DFT results

Zn(C₂H₄)(C₂H₅) + H₂O abstraction channel of the gas-phase Zn(C₂H₅)₂ + OH reaction / ωB97X-D3(BJ) / distance between the C and H atoms of the reacting bond in the first reactant: 1.10 angstrom / Mayer bond order (MBO) of the reactive C–H bond in the first reactant: 0.98 / Hirshfeld charge of Zn in the first reactant: 0.48 e / first-reactant Hirshfeld net charge on the reacting C: -0.14 e
gaseous CH2I, name: iodomethyl radical / ωB97X-D3(BJ) / C–H distance (center to ligand): 1.079 angstrom / interatomic distance d(C-I): 2.025 angstrom / H-C-H bond angle: 123 degrees / hydrogen–carbon–iodine angle: 119 degrees
transition state of the gas-phase abstraction Cu(iPr-amd) + CH3 → Cu(CH3CH(CH3)NC(CH3)NC(CH3)CH3) + CH4, doublet path; iPr-amd: N,N'-diisopropylacetamidinate / ωB97X-D3(BJ) / d(C–H) of the breaking bond: 1.49 angstrom / bond order (Mayer) of the C–H bond undergoing cleavage: 0.36 / forming C–H bond length: 1.55 angstrom / C–H Mayer bond order (forming bond): 0.33
reactant complex of the gas-phase abstraction Ru(CH3)Cp(CO)2 + OH → Ru(CH2)Cp(CO)2 + H2O, total electron spin 1/2 / ωB97X-D3(BJ) / C-H internuclear distance for the bond broken in going from reactants to products: 1.10 angstrom / Mayer bond index of the C-H bond that the reaction cleaves: 0.95 / r(O–H) for the bond made in the reaction: 2.75 angstrom / O–H Mayer BO (bond made in the reaction): 0.00
the reactant complex of the gas-phase abstraction Co(tmeda)Cl2 + H → Co(CH3N(CH2)CH2CH2N(CH3)CH3)Cl2 + H2, triplet; tmeda: tetramethylethylenediamine / ωB97X-D3(BJ) / C-H internuclear distance for the bond broken in going from reactants to products: 1.10 angstrom / Mayer bond index of the C-H bond that the reaction cleaves: 0.95 / H–H distance (bond formed in the reaction): 2.56 angstrom / MBO(H–H) for the bond made in the reaction: 0.00
product complex of the gas-phase reaction Ru(C2H5)Cp(CO)2 + Si(O)(OSiH3)3 → Ru(C2H4)Cp(CO)2 + Si(OH)(OSiH3)3, doublet; second reactant: a molecular model of a non-bridging oxygen, which is an Si-O radical; surface modeled: silica / ωB97X-D3(BJ) / C-H internuclear distance for the bond broken in going from reactants to products: 2.20 angstrom / Mayer bond index of the C-H bond that the reaction cleaves: 0.10 / r(O–H) for the bond made in the reaction: 0.97 angstrom / O–H Mayer BO (bond made in the reaction): 0.89
gaseous CHF2I⁻, doublet, in loosely held pieces, anion of: difluoroiodomethane / ωB97X-D3(BJ) / interatomic distance d(C-H): 1.099 angstrom / shortest C–F interatomic distance: 1.340 angstrom / interatomic distance d(C-I): 3.833 angstrom
gaseous CHI⁻, doublet, anion of: iodomethylene / ωB97X-D3(BJ) / interatomic distance d(C-H): 1.119 angstrom / interatomic distance d(C-I): 2.242 angstrom / hydrogen–carbon–iodine angle: 95 degrees